Simulation summary

ωB97M-V/SMD//B3LYP-D4 with no outer waters run on [VF₅(OH)]²⁻ dianion in the aqueous phase, octahedral, one unpaired electron finished: V partial atomic charge (IAO) = 1.69 e, mean IAO charge of the coordinated fluorine atoms = -0.64 e, hydroxo ligand charge q(OH) from IAO population analysis = -0.51 e, highest IAO charge on any H atom = 0.379 e, spin population at the V center = 0.97